Calculated properties

With revPBE, we obtain for orthorhombic PdPtGe2 (Pmc2_1) ((1,1) superlattice) a density of states within about 0.4 eV of the Fermi level of 0.297 states/eV per atom.

Calculations on rhombohedral SnPbZrRuO6 (R3m) ((1,1) superlattice) with DFT (PBE) yield a density of states within about 0.4 eV of the Fermi level of 0.328 states/eV per atom and a largest spin moment on one atom of 1.365 μB.

With r2SCAN meta-GGA, we obtain for cubic ZrIr2 (Fd-3m) a density of states within about 0.4 eV of the Fermi level of 0.874 states/eV per atom.

Calculations on rhombohedral Zr3CN (R3m) with DFT (PBEsol) yield a density of states within about 0.4 eV of the Fermi level of 0.543 states/eV per atom.

Calculations on hexagonal Ta2CN (P-62m) ((1,1) superlattice) with LAK yield a density of states within about 0.4 eV of the Fermi level of 0.297 states/eV per atom.

With r2SCAN meta-GGA, we obtain for cubic HfCo2 (Fd-3m) a density of states within about 0.4 eV of the Fermi level of 1.252 states/eV per atom.

Calculations on monoclinic TiVGe2Si2 (P2) ((2,2) superlattice) with r2SCAN meta-GGA yield a density of states within about 0.4 eV of the Fermi level of 0.378 states/eV per atom.

With LAK, we obtain for orthorhombic ordered InAl0.5Ga0.5NAs (Pmm2) ((1,1) superlattice) a density of states within about 0.4 eV of the Fermi level of 0.207 states/eV per atom.

With AM05, we obtain for orthorhombic CrNi3 (Pmmn) (remark: not the ground state) a density of states within about 0.4 eV of the Fermi level of 1.181 states/eV per atom and a largest spin moment on one atom of 0.003 μB.

Calculations on orthorhombic ordered WSi0.5Ge0.5 (Pmm2) with PW91 yield a density of states within about 0.4 eV of the Fermi level of 0.366 states/eV per atom.

Calculations on Au2AlPbO4 (P-3m1) (1 + 1 superlattice) with DFT (PBE) yield a density of states within about 0.4 eV of the Fermi level of 0.234 states/eV per atom.

Calculations on Zr2N (P42/mnm) with DFT (PBE) yield a density of states within about 0.4 eV of the Fermi level of 0.503 states/eV per atom.